* ordered Mg0.25Zn0.75O (#11), neutral missing O atom (next to 6 Zn), 32-atom host supercell: r2SCAN meta-GGA mean outward shift of the defect site's first shell of neighbours -0.073 Å, largest shift of a host atom 0.420 Å
* Ti3AuC (Pm-3m), neutral Ti vacancy, 40-atom cell: r2SCAN meta-GGA mean outward shift of the defect site's first shell of neighbours 0.007 Å, largest shift of a host atom 0.155 Å
* FeNiPt (#99), neutral missing Pt atom (next to 5 Fe and 8 Pt), 24-atom host supercell: r2SCAN meta-GGA mean outward shift of the defect site's first shell of neighbours -0.042 Å, largest shift of a host atom 0.107 Å
* Bi2RhY (#129), neutral missing Rh atom, 32-atom host supercell: r2SCAN meta-GGA mean outward shift of the defect site's first shell of neighbours -0.015 Å, largest shift of a host atom 0.216 Å
* Ga4Al6P5Sb5 (P1), neutral Sb vacancy (site 3 of 5), 40-atom cell: r2SCAN meta-GGA mean outward shift of the defect site's first shell of neighbours -0.083 Å, largest shift of a host atom 0.465 Å
* NiSi4Ti (#12), neutral Ni antisite on the Si site (next to 1 Ni, 3 Si and 3 Ti), 36-atom host supercell: r2SCAN meta-GGA mean outward shift of the defect site's first shell of neighbours -0.044 Å, largest shift of a host atom 0.119 Å
* HfPd5In4 (P4/mmm), neutral Pd vacancy (site 2 of 3), 40-atom cell: r2SCAN meta-GGA mean outward shift of the defect site's first shell of neighbours -0.039 Å, largest shift of a host atom 0.174 Å
* AcCuTeO6 (P312), neutral O vacancy, 27-atom cell: HSE06 hybrid DFT mean outward shift of the defect site's first shell of neighbours 0.134 Å, largest shift of a host atom 0.595 Å